Calculated properties

Within DD-PBE0 on HSE06 geometries, the Hf_Ga–O_i complex in beta-Ga2O3 in C2/m, no. 12 (charge 0, spin 1/2, on the Ga site with 6 O at a mean 2.00 Å, about C1 symmetry, nucleus: Ga with 6 O at 1.86 to 2.19 Å, 3.34 Å from the atom with the most spin) (remark: this charge is never the stable one; the isotropic part lacks core polarization) is found to have an isotropic ⁶⁹Ga hyperfine coupling a of -30.3 MHz and an axial ⁶⁹Ga hyperfine coupling b (A∥ = a + 2b) of 0.87 MHz.
The Fe_Ga–P_N complex in wurtzite GaN in P63mc, no. 186 (charge -1, spin 2, about Cs symmetry, nucleus: Ga with 4 N at 1.91 to 1.96 Å, 3.14 Å from the atom with the most spin, mean of 2 alike) was studied in DD-PBE0 on HSE06 geometries (remark: the isotropic part lacks core polarization), where its isotropic ⁶⁹Ga hyperfine coupling a equals 14.9 MHz and its axial ⁶⁹Ga hyperfine coupling b (A∥ = a + 2b) equals 0.85 MHz.